DFT results

Fe2TiAl [#225], (110) face | DFT-r2SCAN | surface energy per unit area 2.1 J m⁻²
Zn2GeTe4 [I-4] | the study of doping limits (r²SCAN+rVV10, against HSE06's band edges) | p-type dopability limit above the valence band edge 0.03 eV | upper limit of the Fermi level under n-type doping, measured down from the CBM -0.01 eV